Calculated properties

Q: What does DLPNO-CCSD(T)/CBS//B3LYP-D4 plus ωB97M-V/SMD solvation give for the wet-etch step in which aqueous HF2⁻ breaks the Si-H bond of the silicon model cluster Si(SiH3)3-H (with 3 extra explicit water molecules and 1 M etchant, via an associative route) (remark: this method missed its lab check)?
A: The largest free energy barrier at 25 °C measured from the reactants or any preceding minimum is 95.5 kJ mol⁻¹ and the log10 of the pseudo-first-order Eyring rate constant per bond in s⁻¹ at 25 °C and 1 mol/L etchant is -3.9.

Q: What does HSE06 hybrid DFT give for a regular C-C bond with added 2 H near the interface of SiO2 on the polar faces of 4H-SiC (model 4) (d = 1.1 Å into 4H-SiC, interface 1: SiO2/Si-face 4H-SiC(0001)) (remark: one site in one model; one charge is only metastable; the passivant doesn't stay bonded at the defect; the defect moves or rebonds away from this site; this method missed its lab check)?
A: The (+4/+2) charge transition level above the VBM of 4H-SiC is -0.87 eV and the (+3/+2) charge transition level above the VBM of 4H-SiC is -2.06 eV.

Task: estimate the r2SCAN-D4//PBE0-D3(BJ) result for the gas-phase reaction TaF4(OH) → TaF3(OH) + F.
Answer: DH_298 (bond dissociation enthalpy) 587.3 kJ mol⁻¹

Q: What does PBE0-D3(BJ) give for the gas-phase reaction SiCl2(CO) → SiCl2 + CO?
A: The Si-C bond length to the leaving ligand in the reactant is 2.087 Å, the summed Wiberg-Mayer bond order to the departing ligand is 0.77, the relaxed force constant of the bond that breaks is 35 N/m, the net charge on the dissociating ligand in the undissociated reactant from Bader analysis is -0.13 e and the electronic bond dissociation energy without fragment relaxation is 23 kJ mol⁻¹.

Task: estimate the rev-vdW-DF2 result for the step in which adsorbed CH2CCHCH and adsorbed O react to give adsorbed CH2CCHC and adsorbed OH on Ir(111) (remark: not checked against measurements).
Answer: ΔrE for separately adsorbed species 0.25 eV

Task: estimate the ωB97X-D3(BJ) result for gaseous AuMe3(PMe3) (name: trimethyl(trimethylphosphine)gold).
Answer: Hirshfeld charge q(Au) 0.38 e, min. Hirshfeld charge per Me ligand -0.25 e, maximum Hirshfeld charge on a single methyl ligand -0.18 e and Hirshfeld charge on the trimethylphosphine ligand 0.30 e

Q: What does ωB97M-V/SMD//B3LYP-D4 with no outer waters give for Ni(C3H10N2)(H2O)4²⁺ (aq) (octahedral, triplet, ligand bound by 2 amine N; ligand, in any protonation state: 1,3-diaminopropane)?
A: The WBI of the Ni–N bond to the ligand's amino group is 0.25, the minimum nickel–water Wiberg bond index is 0.14 and the max. WBI(Ni–OH2) is 0.15.

Task: estimate the transition-state theory on r2SCAN+rVV10 result for the reaction AlMe2(OiPr) → AlC4H10O* + CH3* (AlMe2(OiPr) = isopropoxodimethylaluminium) at a full inhibitor layer of acetylacetone (enol) (bound by Hacac → C5H7O2* + ½ H2; 2.7 per nm²), less one molecule per cell, on clean W(110) (1.48 nm² periodic slab, gas held at 10 Pa) (remark: not checked against measurements; from a constrained structure, not a true saddle; with estimated vibrations).
Answer: log kb (base 10, backward reaction, s⁻¹) at 250 °C 9.8 and log10(r_fwd / s⁻¹) per site at 250 °C, reverse reaction neglected 4.3

Q: What does r2SCAN meta-GGA give for O-vacancy defect near the interface of an amorphous Al2O3 film on amorphous InGaZnO4 (at a depth of 2.0 Å in amorphous Al2O3 from interface 1, with 2 Al and 1 In nearest neighbors, EF = E_VBM of a-InGaZnO4, relative to molecular O2) (remark: one site in one model; a lower structure may be missing; not checked against measurements)?
A: The defect formation energy E_f for q = +2 is 0.91 eV.

Task: estimate the rev-vdW-DF2 result for an ordered monolayer of the carboxylic acid C19H38O2 (R-COOH → RCOO* + H*, R = octadecyl, H* on a surface anion) on adsorbate-free anatase TiO2(101) (2.58 molecules per square nanometre, with 1 in the computational cell) (remark: this kind of calculation missed its lab check).
Answer: height of the monolayer's topmost atom above that of the uncoated surface, excluding hydrogen atoms 12.3 Å

Q: What does rev-vdW-DF2 give for Mo(321) with adsorbed MoOI3 (remark: this method missed its lab check; a pose with a barely broken bond is lower; some starts fell apart, so it may be short-lived)?
A: The adsorption energy, with more negative values meaning stronger binding is -7.51 eV and the formation energy w.r.t. Mo(s) + HI(g) + H2O(g) + H2(g) is -8.25 eV.

Task: estimate the ωB97M-V//ωB97X-D3(BJ) result for the gas-phase dissociative electron attachment e⁻ + MePO3H2 → PO(OH)2⁻ + CH3 (parent molecule: methylphosphonic acid) (remark: not checked against measurements).
Answer: thermodynamic energy threshold E_thr at 0 K 1.55 eV

Task: estimate the GGA-PBEsol result for La3Pt2 (space group R-3) (at the r2SCAN equilibrium geometry).
Answer: a-axis ρ₀λ figure of merit in the constant-mean-free-path approximation 27.1 ×10⁻¹⁶ Ω m², product of bulk resistivity and electron mean free path for current along c, with constant mean free path 26.5 ×10⁻¹⁶ Ω m² and ρ0λ from the directionally averaged conductivity in the constant-mean-free-path approximation 26.9 ×10⁻¹⁶ Ω m²

Task: estimate the transition-state theory on r2SCAN+rVV10 result for the reaction [C6H6N]* + WCl5 → Cl* + [C6H6N]WCl4 at a full inhibitor layer of aniline (bound by aniline → C6H6N* + ½ H2; 4.5 per nm²) on bare TiN(100) surface (1.78 nm² periodic slab, gas held at 10 Pa) (remark: not checked against measurements; an inhibitor lifts off the surface, over an unknown barrier; from a constrained structure, not a true saddle; with estimated vibrations).
Answer: log10 of the reaction probability per surface collision at 400 °C 0.0

Q: What does HSE06 on r2SCAN geometries give for a Ga atom (bonded to 4 O; 2.98 Å from the defect) at interstitial H (charge -1; as a hydroxyl; nearest metals Zn at 2.4 Å, In at 2.7 Å, Ga at 2.7 Å, Zn at 2.7 Å and In at 2.8 Å) in amorphous 1:3:2 indium-gallium-zinc oxide (remark: such values missed their lab check; a learned potential made the glass; metals trap two of the electrons, and in HSE06 such forms are almost never as stable as charge +1; includes a lasting rearrangement of the glass)?
A: The NQCC C_Q for Ga-71 is -12.2 MHz.

Q: What does r2SCAN-D4/SMD//B3LYP-D4 give for the aqueous cleavage of the Si-O bond of Si(OH)3-OSi(OH)3 (a cluster model of SiO2) by H3PO4 (3 further explicit waters, etchant at 1 mol/L, associative path) (remark: this method missed its lab check; in ωB97M-V/SMD it lies below a neighboring minimum, so is no barrier from that side)?
A: The first transition-state free energy referenced to the reactants at infinite separation (silicon–oxygen bond formation, 25 °C) is 48.6 kJ mol⁻¹, the G_rel of the 2nd TS (H transfer, 25 °C, reference: reactants at infinite separation) is 56.3 kJ mol⁻¹ and the G(TS3, Si-O breaking) − ΣG(isolated reactants) at 25 °C is 66.9 kJ mol⁻¹.